Simulation summary

crystal; system; functional; result
5-atom gold cluster supported on β-Si3N4(10-10) bearing 4.5 NH2 and 4.5 NH per square nanometre; lowest-energy non-flat-lying structure; r2SCAN+rVV10; "min. d(Au–Au), intracluster 2.62 angstrom; nearest-neighbor distance to a surface N atom 2.19 angstrom; cluster net charge from Bader analysis -0.34 e; total Hirshfeld spin moment of the cluster 0.8 μB; energy to detach the cluster from the support with its shape held frozen (positive if bound) 4.10 eV"
adsorbed gold cluster of 5 atoms on clean RuAl(110); lowest-energy 2D structure, lying flat; DFT-PBEsol; "min. d(Au–Au), intracluster 2.77 angstrom; nearest-neighbor distance to a surface Al atom 2.53 angstrom; cluster net charge from Bader analysis -2.30 e; total Hirshfeld spin moment of the cluster 0.0 μB; energy to detach the cluster from the support with its shape held frozen (positive if bound) 10.85 eV"